Computed values

HSE12s predicts that a (101)-oriented slab of Zr$_2$Ge (~10 Å thick, outermost Ge replaced by Si) (remark: doubtful: this k-mesh is coarse for a metal) has a workfunction of 3.32 eV.

PET-MAD-S 1.6 (machine-learned potential) gives CsRb$_3$Hg$_4$ [P1] a volume per atom of 42.8 Å³/atom.

HSE06 predicts that a neutral H interstitial in Mn2Zn5Ga [Pbam] (32-atom cell, from the pure elements) (remark: doubtful: it includes the strain energy of another functional's geometry) has a formation enthalpy of 0.85 eV.

r²SCAN gives Ca$_5$Ir$_3$O$_{12}$ [P$\bar{6}$2m] a C33 of 376.6 GPa, a C44 of 62.83 GPa, a Voigt-Reuss-Hill Poisson ratio ν$_{VRH}$ of 0.275, a polycrystalline longitudinal sound velocity of 5.941 km s⁻¹, a transverse acoustic velocity v$_T$ in polycrystalline form of 3.312 km s⁻¹ and a θ$_D$ from elastic constants of 477.7 K.

MS0 predicts that Ti$_5$In$_{11}$ [P4mm] has a N(E) within ~0.4 eV of E$_F$ of 0.486 states/eV per atom.

optB88-vdW predicts that Ca$_6$Pd$_5$Ag [Cmmm] has a N(E) within ~0.4 eV of E$_F$ of 0.343 states/eV per atom.

HSE06 predicts that TaNbAs$_2$Se$_2$ [C2/c] has a computed energy gap of 0.00 eV.

PET-OMAD-S (machine-learned potential) gives a neutral Nb vacancy (VNb) (next to 4 C) in Nb$_3$AlC$_2$N$_2$ [P3m1] (32-atom host supercell, chemical potentials taken from the elemental phases) a formation enthalpy of 3.89 eV.

HSEsol predicts that a vanadium-on-Ta substitution (site 1 of 4) in Ta$_{15}$W [Pm$\bar{3}$m] (1-in-30 replacement) has a N(E) within ~0.4 eV of E$_F$ of 1.020 states/eV per atom.

BLYP gives a Fe-on-Co substitution (FeCo) (next to 6 Co and 6 Cu) in Co$_4$NiCu$_3$ [R$\bar{3}$m] (1-in-16 replacement) a N(E) within ~0.4 eV of E$_F$ of 1.081 states/eV per atom, a spin polarization around the Fermi energy of -63.89 %, a total spin moment m$_s$ of the cell of 26.77 Bohr magnetons and a maximum local spin moment of 2.533 Bohr magnetons.

r²SCAN gives the (100) surface of CaBiS2Cl [C2/m] (6.6 Å film) an average nearest-neighbor distance of 2.586 angstrom, a distance between the top and bottom atomic planes of the slab of 5.590 angstrom and a shortest interatomic distance of 2.428 angstrom.

PBEsol gives a Sc-on-Ni substitution (ScNi) in trirutile-type nickel tantalate (1-in-4 replacement) a total spin moment m$_s$ of the cell of 5 Bohr magnetons and a maximum local spin moment of 1.381 Bohr magnetons.

DD-RSH-CAM predicts that Hg substituting for Zn in ZnAu2F8 [P21/c] (1 in 4) has a computed largest gap near E$_F$ of 7.531 eV and a computed electronic gap between occupied and empty levels of 7.531 eV.

r²SCAN+rVV10 gives a neutral Ni vacancy (VNi) (next to 3 Ge) in La$_2$Ni$_2$GeSi [P$\bar{6}$m2] (24-atom host supercell, chemical potentials taken from the elemental phases) (remark: doubtful: it includes the strain energy of another functional's geometry) a formation enthalpy of 0.88 eV.

r²SCAN gives a Sb-on-Ti substitution (SbTi) (site 3 of 3) in PbTi$_3$O$_7$ [P2$_1$/m] (1-in-12 replacement) a total spin moment m$_s$ of the cell of 1 Bohr magnetons and a maximum local spin moment of 0.128 Bohr magnetons.

MACE-MPA-0 (machine-learned potential) gives a neutral Sb-on-Sn antisite defect (SbSn) in CaSn$_2$Sb [P4/mmm] (32-atom host supercell, chemical potentials taken from the elemental phases) a formation enthalpy of 0.04 eV.